Computed values

orthorhombic Pd2 Sc3 Zn9 [Immm] / DFT-r2SCAN / CIELAB lightness L* 82 / CIELAB a* (+ red, − green) 1 / CIE b* 12 / chroma (C*ab) 12
orthorhombic C2 La1 Rh1 [Amm2] / DFT-r2SCAN / interband imaginary permittivity ε″ at 0.5 eV 1.7 / interband imaginary permittivity ε″ at 0.75 eV 1.9 / interband imaginary permittivity ε″ at 1 eV 2.7 / interband imaginary permittivity ε″ at 1.25 eV 6.6 / interband imaginary permittivity ε″ at 1.5 eV 13 / interband imaginary permittivity ε″ at 2 eV 15